## Mn$_2$Co$_5$Pt in P4mm, +3% biaxial strain in the (110) plane, other dimensions held
r2SCAN results
net magnetization: 2.12 μB/atom

## FeCo2PdN in P4/mmm
r2SCAN results
net magnetization: 1.33 μB/atom